{"compound": "Li2SrPbBi2", "space_group": "P-3m1, trigonal", "method": "r²SCAN", "E_onset (α = 10 μm⁻¹) [eV]": 0.921, "589 nm reflectivity [%]": 59.90, "index of refraction n for 589 nm light": 4.250, "extinction coefficient κ (λ = 589 nm)": 3.851, "index of refraction n for 193 nm light": 1.008, "extinction coefficient κ (λ = 193 nm)": 1.817}
{"compound": "ordered Sc0.25Al0.75N", "space_group": "Pm, monoclinic", "system": "+3% biaxial strain parallel to (100)", "method": "DD-RSH-CAM", "calculated VBM–CBM gap [eV]": 4.82}
{"compound": "CaAl2TiO6", "space_group": "R3, rhombohedral", "method": "r2SCAN+D3(BJ)-ATM", "remark": "doubtful", "harmonic average of the effective mass of holes over crystal directions [mₑ]": 2.083}
{"compound": "K2Li2PtO4", "space_group": "C2/m", "system": "+1% uniaxial strain along [001]", "method": "GGA-PBEsol", "calculated VBM–CBM gap [eV]": 1.25}